First-principles data

Formula & Space group & Case & Method & Result \\
\hline
MoSr$_4$O$_6$ & R-3c, #167 & - & r2SCAN & unit-cell parameter a 9.825 angstrom; unit cell dimension c 11.92 angstrom \\
Pd$_{14}$MgSb & P4/mmm, #123 & substitutional In impurity at the Pd site (site 1 of 5), substitution level 1/28 & r2SCAN & unit-cell parameter a 5.618 angstrom; unit cell dimension c 7.810 angstrom; average of the 12 shortest interatomic distances from the doping site 2.802 angstrom; volume change per atom 0.969 % \\
WO$_3$ & P4/nmm, #129 & substitutional vanadium impurity at the W site, substitution level 1/8 & r2SCAN & unit-cell parameter a 5.307 angstrom; unit cell dimension c 3.928 angstrom; average of the 5 shortest interatomic distances from the doping site 1.833 angstrom; volume change per atom -0.793 % \\
CuMoZr$_2$ & P4/mmm, #123 & - & r2SCAN & unit-cell parameter a 3.371 angstrom; unit cell dimension c 6.342 angstrom; ρ 7.879 g/cc; mean nearest-neighbour distance 2.855 angstrom; shortest interatomic distance 2.848 angstrom \\